First-principles data

* Co5Al4Ge (space group P4/mmm), +0.5% uniaxial strain along [001]: GGA-PBEsol volume 11.4 Å³/atom
* B2AsSb (space group R3m), [1-100] axis strained uniaxially by +3%: GGA-PBEsol (remark: without LO-TO splitting) highest zone-center phonon frequency 666 cm-1
* BaSr3Cu4Sb4 (space group C2/m): BLYP formation energy -0.78 eV/atom
* Mg4VO5 (space group I4/m): WC (remark: not the ground state) net magnetic moment 0.30 μB/atom
* SiSbSe3 (space group R-3): SevenNet-0+D3(BJ) (machine-learned potential) formation energy -0.38 eV/atom
* InGaAlAs3 (space group Pmm2): GGA-PBEsol mean electron effective mass 0.04 m_e
* AgCu2SbTe4 (space group I-42m), +1.5% biaxial strain in the (110) plane, other dimensions held: r²SCAN density of states within about 0.2 eV of the Fermi level 0.198 states/eV per atom, energy relative to the unstrained cell 4.557 meV/atom, mean in-plane stress, positive in tension 1.583 GPa
* V2MoCr (space group F-43m), under biaxial strain of +1.5% in the (001) plane: MS1 density of states within about 0.2 eV of the Fermi level 0.917 states/eV per atom, mean Fermi velocity 4.695 10⁵ m/s, energy relative to the unstrained cell 7.709 meV/atom, mean in-plane stress, positive in tension 5.963 GPa
* CoPt8 (space group I4/mmm): GGA-PBEsol (remark: without LO-TO splitting) highest zone-center phonon frequency 186 cm-1
* Hg3ZnS3Te (space group Pm): r²SCAN lowest optical phonon at the zone centre (negative if imaginary) 21.79 cm⁻¹
* NbVAu2 (space group P4/mmm), under biaxial strain of -1.5% in the (110) plane: r²SCAN (remark: without LO-TO splitting) highest zone-center phonon frequency 205 cm-1
* LuMo2Si2 (space group I4/mmm): PET-OMat-S (machine-learned potential) volume 17.2 Å³/atom
* ZnCrO3 (space group R-3): GAM formation energy -1.34 eV/atom
* MgZn4S3Te2 (space group Imm2), [100] axis strained uniaxially by +2%: HSE06 computed band gap 2.09 eV
* Au2SnSTe2 (space group P3m1): HISS computed band gap 0.00 eV
* Cu2CdTiS4 (space group I-42m): GGA-PBEsol elastic constant C33 100.3 GPa, elastic constant C44 20.73 GPa, Poisson's ratio (Hill average) 0.397, longitudinal speed of sound in a polycrystal 4.930 km/s, transverse speed of sound in a polycrystal 2.041 km/s, elastic Debye temperature 255.5 K
* Zn4SeS3Br4 (space group P1): GGA-PBEsol bulk modulus 18 GPa
* K2GaH5 (space group P4/mmm): HSE06 (remark: doubtful: it includes the strain energy of another functional's geometry) formation energy -0.13 eV/atom
* Ca2AuP (space group R3m), same cell size and shape as Ba2AuP: HSE06 computed smallest direct gap 1.878 eV
* D03 triiron silicide, [110] axis strained uniaxially by -3.6%: GGA-PBEsol (remark: without LO-TO splitting) highest zone-center phonon frequency 380 cm-1
* SrPbCd2O2S2 (space group P3m1): rVV10 (remark: doubtful) hole mass (harmonic mean over directions) 3.485 m_e
* Bi2Ga2AlSb5 (space group R3m): LDA volume 32.8 Å³/atom
* In2BNP2 (space group Cm), [001] axis strained uniaxially by -2.25%: HSE06 volume 16.8 Å³/atom
* Hf2ZrCN2 (space group P3m1): optB86b-vdW density of states within about 0.2 eV of the Fermi level 0.274 states/eV per atom